DFT results

We ran PBE bands corrected to HSE06 with PBE electron-phonon scattering, in energy-diffusion and device equations on 3C-GaN (20 µm thick, doping 2e15 cm⁻³) and found that its voltage at breakdown is 2200 V.
We ran VASP (PBE) on 4H-C with a thickness of 10 µm and a doping concentration of 1 × 10^16 cm^-3 and found that its voltage at breakdown is 2120 V and its electron drift velocity under breakdown conditions is 1.36 10⁷ cm/s.